Task: estimate the optB88-vdW//rev-vdW-DF2 result for HCN adsorbed on Ir(211) (remark: the same calculation in rev-vdW-DF2 missed its lab check on binding energies).
Answer: harmonic free energy of adsorption at 10 Pa (200 °C) -0.73 eV, harmonic free energy of adsorption at 10 Pa (300 °C) -0.48 eV and harmonic free energy of adsorption at 10 Pa (400 °C) -0.24 eV

Task: estimate the HSE06 result for Al on Zr's site in a stack of amorphous ZrO₂ between TiN(001) electrodes with 5.2 more O per nm² (8.4 angstrom from the electrode's outer atomic plane at interface no. 1, inside non-crystalline ZrO₂, bonding partners 6 O, 8.6×10¹³ per square centimetre) (remark: one site in one model; includes a wider rearrangement of the stack; a hybrid's energy for a metal is a doubtful reference; not checked against measurements).
Answer: formation energy at the electrode's Fermi level (against fcc Al and hcp Zr) 1.77 eV

Q: What does HSE06-D3(BJ)//r2SCAN+rVV10 give for the reaction Ga* + F* + CH4(g) → Ga(CH3)* + HF(g) at the added Ga atom (originally bonded to 6 F) on GaF₃(011̄2) with one added GaF₃ unit (surface unit cell of 2.01 nm²) (remark: not checked against measurements)?
A: The reaction energy of the ligand's uptake is 0.40 eV.

Q: What does ωB97M-V/SMD//B3LYP-D4 give for the first transition state in the aqueous cleavage of the Si-H bond of SiH(SiH3)2-H (a cluster model of silicon) by HF2⁻ (6 further explicit waters, etchant at 1 mol/L, associative path; at this point: Si-F forms)?
A: The Si-H Wiberg bond order (bond to the leaving group) is 0.94, the intrinsic atomic orbital charge on the central Si is 0.37 e, the intrinsic atomic orbital charge on the leaving H is -0.14 e and the Si-F Wiberg bond order (forming bond) is 0.15.

Task: estimate the r2SCAN+rVV10 result for the ligand transfer F* + Hacac → acac* + HF, which hands acac to a top In atom (originally bonded to 6 F) on (011̄2) InF₃ surface (surface unit cell of 1.17 nm²) (remark: this method missed its lab check on barriers; the barrier may be largely the molecule's release from another site).
Answer: activation barrier (from the adsorbed state) 0.67 eV, transition-state energy (relative to the separated reactants) -0.61 eV and reverse barrier (from the adsorbed products) 0.23 eV

Q: What does CCSD(T)//ωB97X-D3(BJ) give for electron-impact dissociative attachment of SiH₃SiH gas forming Si(SiH₃) and H⁻ (remark: not checked against measurements)?
A: The thermochemical threshold energy at 0 K is 2.47 eV.

Q: What does r2SCAN give for Al₃Ni (No. 62) (remark: not checked against measurements)?
A: The electron-phonon coupling constant λ is 0.328, the transport electron-phonon coupling constant λ_tr (along a) is 0.305, the transport electron-phonon coupling constant λ_tr (along b) is 0.341, the transport electron-phonon coupling constant λ_tr (along c) is 0.318 and the logarithmic average phonon energy ω_log is 23.7 meV.

Task: estimate the transition-state theory on optB88-vdW//r2SCAN+rVV10 result for the reaction [C5H9O2]* + Ru(tmm)(CO)3 → [C5H9O2]Ru(tmm)(CO)2* + CO (Ru(tmm)(CO)3 = tricarbonyl(trimethylenemethane)ruthenium) at a full inhibitor layer of pivalic acid (bound by tBuCOOH + OH* → C5H9O2* + H2O; 0.7 per nm²) on methylated amorphous SiO2 (a model of SiOCH), with 2.8 Si-CH3 and 1.4 OH per nm² (1.45 nm² cell, gas at 10 Pa) (remark: not checked against measurements; an unconfirmed saddle; one patch of a glass that a learned potential made; the slab may have a lower form; with estimated vibrations).
Answer: log10 of the net rate per site in s⁻¹, ignoring competing reactions (150 °C) -16.4, log10 of the net rate per site in s⁻¹, ignoring competing reactions (250 °C) -13.4 and log10 of the net rate per site in s⁻¹, ignoring competing reactions (350 °C) -11.3

Q: What does transition-state theory on HSE06-D3(BJ)//r2SCAN+rVV10 give for the reaction O-H* + MoO2Cl2 → O-MoO2Cl* + HCl at a full inhibitor layer of butylphosphonic acid (bound by BuPO3H2 + OH* → PC4H10O3* + H2O; 4.7 per nm²), less one molecule per cell, on amorphous Ta₂O₅ with 4.7×10¹⁴ OH/cm² (10 Pa gas pressure, 1.27 nm² cell) (remark: not checked against measurements; one patch of a glass that a learned potential made; the reference layer relaxed to a lower form; the slab has a lower form; with estimated vibrations)?
A: The log10 of the net rate per site in s⁻¹, ignoring competing reactions (250 °C) is -7.0, the log10 of the net rate per site in s⁻¹, ignoring competing reactions (400 °C) is -5.6 and the log10 of the net rate per site in s⁻¹, ignoring competing reactions (550 °C) is -4.7.

Q: What does r2SCAN give for tetragonal P42/nmc ZrO₂ with La and Ta substituting 3.12% and 3.12% of the cations, respectively (fully relaxed Zr₃₀LaTaO₆₄ supercell, one special quasi-random structure) (remark: not checked against measurements)?
A: The mean optical permittivity is 5.06.

Task: estimate the r2SCAN+rVV10 result for the etch step CH3Cl(g) → CH3 (on 2 Cu) + Cl (on 2 Cu) (CH3Cl breaking its C-Cl bond) on bare Cu(110) surface (surface unit cell of 1.08 nm²) (remark: not checked against measurements).
Answer: adsorption energy before reaction (negative if bound) -0.61 eV and reaction energy (from the separated reactants to the product) -2.23 eV

Q: What does LAK on r2SCAN geometries give for a Zn atom (bonded to 4 O; 2.47 Å from the defect) at interstitial H (charge -1; as H on metal; nearest metals Zn at 1.7 Å, Zn at 1.7 Å, Zn at 2.5 Å, Zn at 2.7 Å and Zn at 2.8 Å) in amorphous In-Zn oxide (In:Zn = 1:3) (remark: such values missed their lab check; a learned potential made the glass; usually not the lowest form at this charge)?
A: The quadrupole coupling C_Q of ⁶⁷Zn is -26.0 MHz.

Task: estimate the rev-vdW-DF2 result for Pt in place of one Ti atom 1.0 Å below the Si-terminated C49-TiSi2(021) surface (axes a < c < b) (remark: this method missed its lab check on pure metals; the real surface would probably be partly covered by its own adatoms).
Answer: substitution energy (Pt taken from solid Pt, Ti returned to solid Ti) 0.81 eV and segregation energy (from the like site 4.5 Å deep, negative if this site is favored) -1.60 eV

Q: What does PBEsol give for the (110) surface plane of Fe (iron) (No. 229) (slab thickness 15.8 Å, relaxed 1×1 surface cell, interlayer spacing at the cut 1.97 Å)?
A: The work function is 5.0 eV.
Experiment gives it a work function of 5.05 eV (bcc, single crystal, (110) face).

Task: estimate the transition-state theory on r2SCAN+rVV10 (no better than guessing on published processes) result for the initial uptake of Mo(CO)6 after the inhibitor 1-octanethiol (100 Pa; a full layer wherever it stays) on pristine Mo(110) compared with an amorphous Si₃N₄ surface carrying 4.3 NH₂ and 4.3 NH groups per nm² (under 10 Pa of precursor) (remark: this method missed its lab check on sticking probabilities; first steps on ideal surfaces, not a film's selectivity; one patch of a glass that a learned potential made; the slab has a lower form; this approach missed its lab check on selectivity; uptake on Mo(110) is rough).
Answer: log10 of the uptake rate on Mo(110) over that on Si3N4 (150 °C) -29.2, log10 of the uptake rate on Mo(110) over that on Si3N4 (250 °C) -24.2 and log10 of the uptake rate on Mo(110) over that on Si3N4 (350 °C) -20.8

Task: estimate the PBEsol result for CuPtAsS₂ (No. 36) (r²SCAN meta-GGA geometry, axes labelled b, c, a from longest to shortest) (remark: its Fermi surface is small, so slight doping could change this greatly; it has a gap, or nearly one, in some functional, so may be no metal).
Answer: product ρλ of resistivity and mean free path (constant mean free path, along a) 149 ×10⁻¹⁶ Ω m², product ρλ of resistivity and mean free path (constant mean free path, along b) 247 ×10⁻¹⁶ Ω m², product ρλ of resistivity and mean free path (constant mean free path, along c) 193 ×10⁻¹⁶ Ω m² and product ρλ of resistivity and mean free path (constant mean free path, from the conductivity's mean over directions) 188 ×10⁻¹⁶ Ω m²

Q: What does transition-state theory on rev-vdW-DF2//r2SCAN+rVV10 (no better than guessing on published processes) give for the initial uptake of (benzene)(1,3-cyclohexadiene)ruthenium with no inhibitor on natively oxidized Cu (modeled by Cu₂O(100), 5.6 μ-OH/nm²) vs amorphous SiO₂ (4.1 OH/nm²) (under 10 Pa of precursor) (remark: this method missed its lab check on sticking probabilities; first steps on ideal surfaces, not a film's selectivity; one patch of a glass that a learned potential made; the limits are for a further step that takes 1 s or no time; the slab has a lower form; this approach missed its lab check on selectivity; uptake on SiO2 may be too low; uptake on oxidised Cu is rough)?
A: The lower limit of log10 of the uptake rate on oxidised Cu over that on SiO2 (150 °C) is -10.4, the lower limit of log10 of the uptake rate on oxidised Cu over that on SiO2 (250 °C) is -8.2, the lower limit of log10 of the uptake rate on oxidised Cu over that on SiO2 (350 °C) is -6.7, the upper limit of log10 of the uptake rate on oxidised Cu over that on SiO2 (150 °C) is -7.0, the upper limit of log10 of the uptake rate on oxidised Cu over that on SiO2 (250 °C) is -2.8 and the upper limit of log10 of the uptake rate on oxidised Cu over that on SiO2 (350 °C) is 0.0.

Task: estimate the harmonic transition-state theory on optB88-vdW//rev-vdW-DF2 result for the reaction TaNF4* → TaF4* + N* on N-terminated ε-TaN(10-11) (remark: the same calculation in rev-vdW-DF2 missed its lab check on barriers; the saddle has no imaginary mode on a rigid slab; the barrier may be too low, as DFT didn't follow the whole path).
Answer: log10 of the forward rate constant in s⁻¹ (200 °C) -1.4, log10 of the forward rate constant in s⁻¹ (300 °C) 1.1, log10 of the forward rate constant in s⁻¹ (400 °C) 2.9 and log10 of the backward rate constant in s⁻¹ (300 °C, per site at unit coverages) 4.6

Task: estimate the RPBE ΔSCF on r2SCAN+rVV10 geometries result for an N atom (in NH2; bonded to 2 H, and to 2 Mo of the surface; one of 2 alike) of the adsorbed product of the step N2H4 → NH2* + NH2* (N2H4 dissociates at its N-N bond) on pristine Mo(110) (surface coverage 0.89 nm⁻²) (remark: not checked against measurements; the product may have lower forms).
Answer: core-level N 1s binding-energy shift (relative to N bonded to 2 H and N in gaseous N2H4, after adding the adsorbate-free surface's work function) -3.40 eV

Q: What does r2SCAN on HSE06 geometries give for copper on the zirconium site in monoclinic zirconia (charge +1, spin 1, about C1 symmetry, nucleus: O with 1 Cu at 1.84 Å and 2 Zr at 2.36 to 2.44 Å, with the most spin) (remark: a lower, rearranged state exists; in a test radical the isotropic part was over 25% off the all-electron value)?
A: The isotropic ¹⁷O hyperfine coupling a is -51.6 MHz and the axial ¹⁷O hyperfine coupling b (A∥ = a + 2b) is -55.0 MHz.

Task: estimate the ωB97M-V/SMD//B3LYP-D4 with no outer waters result for aqueous [VOF4]²⁻ (distorted square pyramidal, doublet).
Answer: HOMO energy -8.587 eV, LUMO energy (may be a diffuse state) 1.032 eV, continuum solvation energy -882.2 kJ/mol and dipole moment (about the center of mass) 0.42 D

Task: estimate the r2SCAN+rVV10 result for the F₂ adsorption complex on clean Co(0001) (coverage 1.19 per nm², reacted: split into 2 × F (on Co), 1 F-F bond opened) (remark: this method missed its lab check).
Answer: reactive adsorption energy from the gas (negative if exothermic) -7.40 eV

Task: estimate the ωB97M-V//r2SCAN+rVV10 result for the reaction N-H* + Mo(NtBu)2(NMe2)2 → N-Mo(NtBu)2(NMe2)* + HNMe2 (Mo(NtBu)2(NMe2)2 = bis(tert-butylimido)bis(dimethylamido)molybdenum) at a full inhibitor layer of acetic acid (bound by AcOH + NH2* → C2H3O2* + NH3; 4.3 per nm²) on amorphous Si₃N₄ with 4.3 NH₂ and 4.3 NH per 100 Å² of surface (1.16 nm² surface unit cell) (remark: not checked against measurements; its edge-sharing tetrahedra may be unusually reactive; one patch of a glass that a learned potential made; the slab has a lower form).
Answer: reaction energy (from the separated reactants to the adsorbed products) 0.57 eV and reaction energy (from the separated reactants to the separated products) 0.03 eV

Q: What does LDA on r2SCAN+rVV10 geometries give for O dopant on the N sublattice at the (101̄0)-plane 180° domain wall in wurtzite GaN (zigzag-type IDB*, defect charge state +1, defect coverage of one per 99 Å² of wall) (remark: not checked against measurements; uncorrected for its images' field, which can attract the wall)?
A: The binding energy to the wall (positive if they attract) is 0.197 eV and the size of its energy difference between the two domains is 0.000 eV.